1. ordered Bi2S0.5Se2.5, 2D sheet: r2SCAN meta-GGA (remark: doubtful) EA 4.91 eV
2. SnCdS2, 2D sheet: r2SCAN meta-GGA (remark: doubtful) EA 3.92 eV
3. Hf3S4Se2, 2D sheet, +0.75% biaxial strain in its plane: GGA-PBEsol EA 5.02 eV
4. Hf2ZrTiS8, sheet: LAK EA 5.61 eV
5. MoSSe, 2D sheet, -0.8% uniaxial strain in its plane, at right angles to a shortest lattice vector: HSE06@PBE (remark: doubtful) EA 3.89 eV
6. GeSSe, 2D sheet: HSE06@PBE (remark: doubtful) EA 5.39 eV
7. Mo2SSe3, sheet, -3% uniaxial strain along a shortest lattice vector: LAK (remark: doubtful) EA 3.60 eV
8. AlCl3, sheet, +2% biaxial strain in its plane: GGA-PBE EA 2.68 eV
9. ordered In0.75Ga0.25Se0.75S0.25, 2D sheet, -1.2% biaxial strain in its plane: revPBE+D3(BJ) EA 3.91 eV
10. CrOCl, sheet: GGA-PBE EA 5.12 eV
11. ordered SnS0.5Se0.5, 2D sheet: rev-vdW-DF2 (remark: doubtful) EA 3.43 eV
12. TiSSe, 2D sheet: PBEsol+SOC (remark: doubtful) EA 5.81 eV
13. BiGaSe2Te, 2D sheet: SCAN (remark: doubtful) EA 5.38 eV
14. ordered Hg0.5Zn0.5Cl2, 2D sheet, +3% uniaxial strain in its plane, at right angles to a shortest lattice vector: revPBE EA 4.95 eV
15. tin monoxide, 2D sheet: WC EA 2.30 eV
16. ordered WSe1.5Te0.5, 2D sheet, +1.6% biaxial strain in its plane: DFT-LDA (remark: doubtful) EA 3.65 eV
17. Sb2Se2Te, sheet, +0.8% biaxial strain in its plane: HSE06@PBE (remark: doubtful) EA 4.60 eV
18. chromium germanium telluride, 2D sheet, -1.2% biaxial strain in its plane: GGA-PBE EA 4.58 eV
19. BiSb3Te6, 2D sheet: DFT-LDA EA 4.58 eV
20. tungsten disulfide, 2D sheet, +1% biaxial strain in its plane: r2SCAN meta-GGA EA 4.17 eV
21. molybdenum dibromide dioxide, 2D sheet, -0.5% biaxial strain in its plane: GGA-PBEsol EA 5.66 eV
22. TlI, sheet, +1% biaxial strain in its plane: r2SCAN meta-GGA EA 2.33 eV
23. tin diselenide, 2D sheet: rev-vdW-DF2 EA 5.47 eV
24. WSeTe, 2D sheet: GGA-PBE (remark: doubtful) EA 3.24 eV
25. HfZrSnS6, 2D sheet, +1.2% biaxial strain in its plane: HSE06 hybrid DFT EA 5.79 eV
26. ordered As2S1.5Se1.5, 2D sheet: GGA-PBE (remark: doubtful) EA 4.35 eV
27. lead(II) chloride, 2D sheet, +1.5% biaxial strain in its plane: WC EA 4.31 eV
28. ordered W0.5Mo0.5O3, 2D sheet: HSE03 (remark: doubtful) EA 7.95 eV
29. palladium ditelluride, 2D sheet: r2SCAN meta-GGA EA 3.86 eV
30. Bi2InSbTe6, 2D sheet: PW91 (remark: doubtful) EA 4.64 eV
31. B2PN, 2D sheet: GGA-PBEsol EA 3.24 eV
32. ordered In0.5Ga0.5S, 2D sheet, +3% uniaxial strain in its plane, at right angles to a shortest lattice vector, other dimensions held: MS2 (remark: doubtful) EA 4.24 eV